Within r2SCAN+rVV10, SiHCl3 on β-Si3N4(0001) with surface coverages of 6.0 OH/nm² and 6.0 NH/nm² (molecular adsorption, coverage 0.67 nm⁻²) (remark: the surface is metastable, as it has a lower form) is found to have a nearest nonbonded approach of adsorbate H to surface H of 2.15 Å, a largest Δr(Si–Cl) upon adsorption of -0.002 Å and a largest Δr(Si–H) upon adsorption of 0.001 Å.